Simulation summary

PET-OMat-S (machine-learned potential) predicts that NaScHgCd (P4mm) has a B0 of 29 GPa.